Calculated properties

When GaIn₃Se₄ in P3m1 ([11̄00] axis strained by +2.4%, remaining dimensions unchanged) is calculated with PET-OMat-S+D3(BJ) (machine-learned potential), the E_strained − E_unstrained is 3.152 meV per atom and the uniaxial stress (tension positive) is 1.469 GPa.
When AlCl₃ (aluminum chloride) in C2/m (biaxial ε∥ = +2%, (001) plane) is calculated with PBE+D3(BJ), the E_strained − E_unstrained is 4.413 meV per atom and the mean biaxial stress (tension positive) is 1.786 GPa.
We ran PET-OMAD-S+D3(BJ) (machine-learned potential) on SiGe₅N₈ in Pm (biaxial ε∥ = -2%, (010) plane) and found that its E_strained − E_unstrained is 12.56 meV per atom and its mean biaxial stress (tension positive) is -8.552 GPa.
We ran PET-MAD-S 1.6 (machine-learned potential) on a sheet of SnGeO4 (-0.8% uniaxial strain along a shortest lattice vector) and found that its E_strained − E_unstrained is 0.753 meV per atom and its uniaxial stress as force per unit width (positive for tension) is -1.144 N/m.
When fluorite cadmium fluoride ([110] axis strained uniaxially by -1.5%) is calculated with vdW-DF-C09, the E_strained − E_unstrained is 0.472 meV per atom and the uniaxial stress (tension positive) is -0.916 GPa.
We ran GGA-PBE on ZrTiO4 in C2/m (-0.5% biaxial strain in the (001) plane) and found that its E_strained − E_unstrained is 0.562 meV per atom and its mean biaxial stress (tension positive) is -1.309 GPa.
We ran DFT-LDA on cubic calcium fluoride ([110] axis strained uniaxially by -1.5%) (remark: doubtful: it includes the strain energy of another functional's geometry) and found that its E_strained − E_unstrained is -1.882 meV per atom.
When corundum-type gallium oxide (biaxial ε∥ = -1%, (112̄0) plane) is calculated with PET-OMat-S (machine-learned potential), the E_strained − E_unstrained is 2.151 meV per atom and the mean biaxial stress (tension positive) is -3.482 GPa.
We ran DFT-LDA on SrTiO₃ (strontium titanate) in Amm2 ([001] axis strained uniaxially by -3%) (remark: doubtful) and found that its E_strained − E_unstrained is 10.90 meV per atom and its uniaxial stress (tension positive) is -10.12 GPa.
When PbHfO₃ (lead hafnate) in P4mm ([001] axis strained by +1.6%, remaining dimensions unchanged) is calculated with PET-OMat-S (machine-learned potential), the E_strained − E_unstrained is 1.969 meV per atom and the uniaxial stress (tension positive) is 2.553 GPa.
When IrRh in P4/mmm (-1.5% biaxial strain in the (001) plane) is calculated with PET-OMAD-S (machine-learned potential), the E_strained − E_unstrained is 12.97 meV per atom and the mean biaxial stress (tension positive) is -10.03 GPa.
We ran GGA-PBE on SiO2 in P6222 (-1.5% biaxial strain in the (10-10) plane) (remark: doubtful) and found that its E_strained − E_unstrained is 4.439 meV per atom.
When B₃V₃N₈ in P6̄ ([11̄00] axis strained uniaxially by -4.5%) is calculated with r2SCAN meta-GGA, the E_strained − E_unstrained is 14.60 meV per atom and the uniaxial stress (tension positive) is -10.09 GPa.
When AlSc₂YN₄ in Cm (biaxial ε∥ = -1.5%, (100) plane) is calculated with PET-OMAD-S (machine-learned potential), the E_strained − E_unstrained is 7.072 meV per atom and the mean biaxial stress (tension positive) is -6.706 GPa.
When a sheet of MoWSe₄ (uniaxially strained in-plane by +2.25%, normal to a shortest lattice vector) is calculated with Stillinger-Weber (force field), the E_strained − E_unstrained is 5.531 meV per atom and the uniaxial stress as force per unit width (positive for tension) is 2.491 N/m.
We ran PET-OMAD-S (machine-learned potential) on β-PdBi (+1% biaxial strain in (001), no Poisson relaxation) and found that its E_strained − E_unstrained is 2.643 meV per atom and its mean biaxial stress (tension positive) is 1.984 GPa.
When Mo₂Nb in P3̄m1 (biaxial ε∥ = +2.4%, (0001) plane) is calculated with PET-OMAD-S (machine-learned potential), the E_strained − E_unstrained is 14.31 meV per atom and the mean biaxial stress (tension positive) is 6.180 GPa.
We ran PET-OMAD-S (machine-learned potential) on AuNa₅O₂S in P4/mmm (biaxial ε∥ = -2.4%, (001) plane) and found that its E_strained − E_unstrained is 5.367 meV per atom and its mean biaxial stress (tension positive) is -1.930 GPa.
We ran r2SCAN+D3(BJ) on Ca₃PSb in Pmm2 (-2.25% biaxial strain in (010), no Poisson relaxation) and found that its E_strained − E_unstrained is 8.345 meV per atom and its mean biaxial stress (tension positive) is -1.649 GPa.
When a sheet of ZnCl₂ (zinc chloride) (in-plane strain: +1%, biaxial) is calculated with r2SCAN+D3(BJ), the E_strained − E_unstrained is 0.582 meV per atom and the mean normal membrane stress (tension positive) is 0.643 N/m.
When KNbO₃ (potassium niobate) in Pm3̄m (biaxial ε∥ = +0.75%, (001) plane) is calculated with LAK, the E_strained − E_unstrained is 1.687 meV per atom and the mean biaxial stress (tension positive) is 3.210 GPa.
When B6N3AsP2 in Cm (+3% biaxial strain in the (001) plane, other dimensions held) is calculated with GFN1-xTB (tight binding), the E_strained − E_unstrained is 27.93 meV per atom and the mean biaxial stress (tension positive) is 15.48 GPa.
When AlCu₃ in Pmmn (+1% biaxial strain in (010), no Poisson relaxation) is calculated with EAM (force field), the E_strained − E_unstrained is 2.258 meV per atom and the mean biaxial stress (tension positive) is 2.886 GPa.
We ran MACE-MPA-0 (machine-learned potential) on Ni3Fe in R-3m (+2% uniaxial strain along [11-20], other dimensions held) and found that its E_strained − E_unstrained is 4.221 meV per atom and its uniaxial stress (tension positive) is 5.842 GPa.